DFT results

DFT-PBEsol gives the Σ33 (225)/[1-10] symmetric tilt boundary of bcc-Ta (remark: not checked against measurements; may depend on the cell's size) a work of separation (W_sep) of 4.94 J m⁻².

RPBE predicts that the Σ11 [1-10] (995)_1/(-3 -3 13)_2 asymmetric tilt boundary in an fcc Cu bicrystal (remark: not checked against measurements; the work of separation may be too high; may not be converged; may depend on the cell's size) has a work of separation (W_sep) of 2.11 J m⁻².

DFT-PBEsol gives the bcc W(110) / 3.5 O atoms per nm² / bcc W(110) junction (listed from the bottom up, close-packed rows parallel) (remark: the same calculation in r2SCAN missed its lab check; an idealized interface; the parted faces rebuild) a minimum work of separation of 5.45 J m⁻².

DFT (r2SCAN) predicts that a contact between two (110) faces of MoSi2 in the C11b structure separated by 28.2 oxygen atoms per square nanometre (listed in order from bottom to top, close-packed rows aligned in plane) (remark: this method missed its lab check; an idealized interface; the parted faces rebuild; a lower structure may exist) has a minimum work of separation of 0.96 J m⁻².

DFT-PBEsol predicts that the Σ5 (310)[001] symmetric tilt grain boundary in C11b WSi2 (remark: not checked against measurements) has a work of separation (W_sep) of 4.23 J m⁻².

DFT (r2SCAN) predicts that the Σ31 (7-32)[11-2] symmetric tilt grain boundary in CsCl-type IrAl (remark: not checked against measurements) has a work of separation (W_sep) of 3.44 J m⁻².

RPBE predicts that the Σ19 (532)[-111] symmetric tilt grain boundary in CsCl-type NiAl (remark: not checked against measurements; may depend on the cell's size) has a work of separation (W_sep) of 2.57 J m⁻².

DFT-PBEsol gives the C54 TiSi2(001) / 11.9 N atoms per nm² / C54 TiSi2(001) junction (listed from the bottom up, close-packed rows parallel, with a the shortest axis and c the longest) (remark: the same calculation in r2SCAN missed its lab check; an idealized interface; the parted faces rebuild) a minimum work of separation of 1.92 J m⁻².